[MACE-MPA-0 (machine-learned potential)] CdHg3O4 (space group Pm) (remark: doubtful: it includes the strain energy of another functional's geometry): ΔE_mix vs. Pnma HgO and Pnma CdO = 42.38 meV/atom